Crystal & Space group & System & Method & Energy relative to the unstrained cell [meV/atom] & Mean in-plane stress, positive in tension [GPa] \\
\hline
Ag2SrGeS2Se2 & P1, triclinic & (010) plane strained biaxially by -1% & r²SCAN & 0.924 & -0.584 \\